Computed values

InGaSe2 [P63mc, no. 186] | r2SCAN+rVV10 | single-crystal elastic constant C13 10.39 GPa | single-crystal elastic constant C33 34.97 GPa | single-crystal elastic constant C44 9.00 GPa